First-principles data

Calculations on ordered CsSrP0.5As0.5 (P4mm, tetragonal) (-1.5% biaxial strain in the (001) plane) with r²SCAN yield an elastic strain energy of 2.198 meV/atom and a mean biaxial stress (tension positive) of -0.546 GPa.